DFT results

Crystal  Case  Method  Interfacial segregation energy (Ge bulk reference) [eV]
magnesium occupying the germanium site at the interface of GaAs grown on (110)-oriented germanium  1.46×10¹⁴ atoms/cm²  r2SCAN  -0.39